| Compound | Space group | Functional | Remark | Result |
|---|---|---|---|---|
| Ga4Al2AsP5 | P1 | r²SCAN | - | atomic volume 20.7 A^3/atom |
| SnCSi₄ | P1 | r²SCAN | doubtful: it includes the strain energy of another functional's geometry | heat of formation 0.22 eV atom⁻¹ |